First-principles data

DD-PBE0 on HSE06 geometries gives a substitutional Ni impurity in Si (charge +1, spin 1/2, about C3v symmetry, nucleus: Si with 4 Si at 2.35 to 2.37 Å, 5.99 Å from the atom with the most spin, mean of 3 alike) (remark: sensitive to the k-mesh) a site spin magnetisation (Voronoi-cell integration) of 0.011 electrons.
r2SCAN on HSE06 geometries gives Ge on Si's site next to a vacancy of C in 4H-SiC in P63mc (4H polytype, charge -1, spin 1/2, on the hexagonal site of C and the hexagonal site of Si, about C1 symmetry, nucleus: C with 4 Si at 1.87 to 1.89 Å, 4.81 Å from the atom with the most spin) a site spin magnetisation (Voronoi-cell integration) of 0.034 electrons.
r2SCAN on HSE06 geometries predicts that a substitutional Si impurity at the Al site paired with H at an interstitial site in α-Al2O3 in R-3c (charge -1, spin 1/2, about C3 symmetry, nucleus: Si with 1 H at 1.41 Å and 3 O at 1.80 Å, part of the defect and with the most spin) has a site spin magnetisation (Voronoi-cell integration) of 0.562 electrons.
r2SCAN on HSE06 geometries predicts that a substitutional Y impurity at the Hf site in monoclinic HfO2 (charge +1, spin 1, about C1 symmetry, nucleus: Hf with 7 O at 2.04 to 2.18 Å, 3.82 Å from the atom with the most spin) (remark: a lower, rearranged state exists) has a site spin magnetisation (Voronoi-cell integration) of -0.022 electrons.
r2SCAN on HSE06 geometries gives Al on Si's site in alpha-quartz SiO2 in P3221 (charge +1, spin 1, about C2 symmetry, nucleus: Si with 4 O at 1.59 to 1.69 Å, 1.69 Å from the atom with the most spin, mean of 2 alike) (remark: HSE06, which gave the structure, may spread the hole too far) a site spin magnetisation (Voronoi-cell integration) of -0.014 electrons.
HSE06 predicts that a substitutional N impurity at the Si site in zinc blende Si0.5Ge0.5 in F-43m (an ordered alloy, charge 0, spin 1/2, about Td symmetry, nucleus: Si with 4 Ge at 2.40 to 2.42 Å, 6.2 Å from the atom with the most spin, mean of 12 alike) has a site spin magnetisation (Voronoi-cell integration) of 0.008 electrons, a s-orbital spin population in the atom's PAW sphere of 0.001 electrons and a N_p↑ − N_p↓ in the atom's PAW sphere of 0.002 electrons.
PBEsol on HSE06 geometries predicts that a substitutional Fe impurity at the Zn site in ZnO (charge +1, spin 5/2, about C3v symmetry, nucleus: Fe with 4 O at 1.89 to 1.90 Å, part of the defect and with the most spin) has a site spin magnetisation (Voronoi-cell integration) of 3.935 electrons.
PBEsol on HSE06 geometries gives an indium–phosphorus divacancy in InP (charge -1, spin 1/2, about C3v symmetry, nucleus: P with 4 In at 2.53 to 2.58 Å, 2.53 Å from the atom with the most spin, mean of 3 alike) (remark: this charge is never the stable one) a site spin magnetisation (Voronoi-cell integration) of 0.033 electrons.